TASK predicts that a regular Si-Si bond with an added Cl atom near the nitrided SiO2/Si(001) interface (1.2 Å into the Si from interface 1) (remark: one site in one model; one charge is only metastable; the defect moves or rebonds away from this site; the same calculation in HSE06 missed its lab check) has a trap energy ET − EV for the 0/-1 transition, referenced to the Si valence band of -0.07 eV.

HISS predicts that a near-interface N vacancy with incorporated Cl in the Si3N4/Si(001) stack (0.1 Å into the Si from interface 1) (remark: one site in one model; a metastable level in HSE06; the defect moves or rebonds away from this site; includes a wider rearrangement of the stack; the same calculation in HSE06 missed its lab check) has a trap energy ET − EV for the +1/0 transition, referenced to the Si valence band of 0.18 eV.

TASK gives tin on the silicon site near the Si4O5N2/silicon(001) interface (1.2 Å into the amorphous Si4O5N2 from interface 2, at a site bonded to 1 N + 3 O) (remark: one site in one model; a metastable level in HSE06; includes a wider rearrangement of the stack; the same calculation in HSE06 missed its lab check) a trap energy ET − EV for the -1/-2 transition, referenced to the Si valence band of 0.64 eV.

TASK gives an O vacancy with added 2 H near the interface of HfSiO4 on Si(001) (0.4 Å into the amorphous HfSiO4 from interface 1, the upper (001) face of Si against HfSiO4) (remark: one site in one model; the passivant doesn't stay bonded at the defect; its depth differs with its charge; the same calculation in HSE06 missed its lab check) a trap energy ET − EV for the +2/0 transition, referenced to the Si valence band of 0.15 eV.